Computed values

r²SCAN run on orthorhombic LaGaO₃, lanthanum-site calcium (CaLa), 1 in 8 finished: energy of substitution = 4.02 eV
r²SCAN+SOC run on V-phase Sc₂AlSi₂, aluminum-site cadmium (CdAl), 1 in 6 finished: energy of substitution = 0.42 eV
PET-OMat-S (machine-learned potential) run on B-type Sc2O3 in C2/m, Cd substituting for Sc (site 2 of 3), 1 in 18 finished: energy of substitution = 7.07 eV
GGA-PBEsol run on FeMnAl2 in P4/mmm, Ni substituting for Fe, 1 in 8 finished: energy of substitution = -0.73 eV
r²SCAN+SOC run on ordered Hf₀.₈Zr₀.₂S₁.₆Te₀.₄ in P3m1, trigonal, sulfur-site arsenic (AsS) (site 2 of 8), 1 in 24 (remark: doubtful: it includes the strain energy of another functional's geometry) finished: energy of substitution = 2.91 eV
rMS-RPBEl run on PtNi₃Cu₂Al₄ in P3m1, trigonal, aluminum-site cadmium (CdAl) (next to 3 Al, 2 Ni and 3 Pt), 1 in 16 (remark: doubtful: it includes the strain energy of another functional's geometry) finished: energy of substitution = 1.62 eV
DFT-LDA run on ordered Mg₀.₃₇₅Zn₀.₆₂₅S₀.₆₂₅Se₀.₃₇₅ in Pm, monoclinic, selenium-site phosphorus (PSe) (site 3 of 3), 1 in 6 (remark: doubtful: it includes the strain energy of another functional's geometry) finished: energy of substitution = 2.10 eV
MACE-MPA-0 (machine-learned potential) run on chalcopyrite AgAlTe₂, silver-site vanadium, 1 in 8 finished: energy of substitution = 1.46 eV
r²SCAN+rVV10 run on ordered Hf₀.₅Ti₁.₅CN in P4mm, tetragonal, titanium-site manganese (MnTi) (site 1 of 3), 1 in 12 finished: energy of substitution = 2.97 eV
MACE-MPA-0 (machine-learned potential) run on Y₄Rh₃Pd in P4/mmm, tetragonal, rhodium-site nickel (NiRh) (site 3 of 3), 1 in 12 finished: energy of substitution = 0.95 eV
GGA-PBEsol run on Mo₃Te₄ in R3̄, rhombohedral, tellurium-site phosphorus (PTe) (3-fold site), 1 in 16 finished: energy of substitution = 0.79 eV
r²SCAN+D3(BJ)-ATM run on scheelite-type LuVO₄, vanadium-site germanium (Ge_V), 1 in 4 finished: energy of substitution = 4.91 eV
GGA-PBEsol run on CoSn₂ in I4/mcm, tetragonal, cobalt-site ruthenium (RuCo), 1 in 8 finished: energy of substitution = -0.23 eV
r²SCAN+SOC run on Hf₂V₃Rh in R3̄m, rhombohedral, hafnium-site scandium (Sc_Hf), 1 in 8 finished: energy of substitution = 0.50 eV
r²SCAN run on CsLi₂Br₃ in P4̄m2, tetragonal, bromine-site iodine (IBr) (4-fold site), 1 in 24 finished: energy of substitution = 0.69 eV
DFT-LDA run on T′-phase La₂CuO₄, oxygen-site selenium (SeO) (4-fold site), 1 in 20 (remark: doubtful: it includes the strain energy of another functional's geometry) finished: energy of substitution = 5.88 eV